formula & method & remark & ε(0) \\
\hline
glassy Si0.53K0.24B0.23O1.525 & r²SCAN & a learned potential made the glass & 5.20 \\
glassy Ge0.15Te0.1Se0.75 & r²SCAN & a learned potential made the glass & 9.96 \\
amorphous Si37B32Zn31 oxide & r²SCAN & a learned potential made the glass & 5.52 \\
amorphous Sn65In21Hf14 oxide & r²SCAN & a learned potential made the glass & 16.2 \\
glassy Zr0.31Al0.29Hf0.23Ta0.17O1.94 & r²SCAN & a learned potential made the glass & 17.3 \\
glassy ZrLaHfOxNy (Zr:La:Hf = 61:24:15, O:N = 52:48) & r²SCAN & a learned potential made the glass & 27.0 \\
amorphous Si40N31H15C14 at 2.283 g/cm³ & r²SCAN & a learned potential made the glass & 7.54 \\
glassy Si0.68B0.24Al0.08O1.84 & r²SCAN & a learned potential made the glass & 4.10 \\
glassy SiMgOxNy (Si:Mg = 58:42, O:N = 59:41) & r²SCAN & a learned potential made the glass & 8.99 \\
glassy Sn0.79Ga0.13In0.08O1.9 & r²SCAN & a learned potential made the glass & 15.0 \\
glassy AlSiOxNy (Al:Si = 70:30, O:N = 68:32) & r²SCAN & a learned potential made the glass & 8.46 \\
glassy Hf0.86Lu0.14O1.93 & r²SCAN & a learned potential made the glass & 17.9 \\
glassy Ta0.55Si0.38Al0.07O2.24 & r²SCAN & a learned potential made the glass & 9.10 \\
glassy Mg0.5Si0.5O1.5 & r²SCAN & a learned potential made the glass & 6.89 \\
glassy Ta0.78Ga0.13La0.09O2.28 & r²SCAN & a learned potential made the glass & 18.8 \\
glassy AlSiOxNy (Al:Si = 75:25, O:N = 84:16) & r²SCAN & a learned potential made the glass & 8.01 \\
glassy Hf0.49Ge0.36Al0.15O1.925 & r²SCAN & a learned potential made the glass & 12.7 \\
glassy Nb0.57Ti0.28Ta0.15O2.36 & r²SCAN & a learned potential made the glass & 24.9 \\
glassy Hf0.59Si0.22Al0.19O1.905 & r²SCAN & a learned potential made the glass & 12.7 \\
glassy AlLaOxNy (Al:La = 73:27, O:N = 83:17) & r²SCAN & a learned potential made the glass & 13.8 \\
amorphous La55Ti30Zr10Si5 oxide & r²SCAN & a learned potential made the glass & 23.4 \\
amorphous Ta55Te45 oxide & r²SCAN & a learned potential made the glass & 19.5 \\
glassy SiLaBOxNy (Si:La:B = 56:32:12, O:N = 59:41) & r²SCAN & a learned potential made the glass & 13.2 \\
glassy Ge0.21Te0.35Se0.44 & r²SCAN & a learned potential made the glass & 15.3 \\
glassy ZrOxNy (O:N = 55:45) & r²SCAN & a learned potential made the glass & 30.4 \\
amorphous Al62B20Si18 oxynitride with 50% N & r²SCAN & a learned potential made the glass & 8.14 \\
glassy Nb0.7La0.16Si0.14O2.27 & r²SCAN & a learned potential made the glass & 18.8 \\
glassy Zn0.14Hf0.06Si0.05Te0.75O1.86 & r²SCAN & a learned potential made the glass & 18.1 \\
glassy Ti0.19La0.1Te0.71O1.95 & r²SCAN & a learned potential made the glass & 23.7 \\
amorphous Al51Ta49 oxide & r²SCAN & a learned potential made the glass & 11.7 \\
amorphous Ge36Si27Te37 & r²SCAN & a learned potential made the glass & 20.1 \\
glassy Ga0.12As0.33Se0.55 & r²SCAN & a learned potential made the glass & 14.6 \\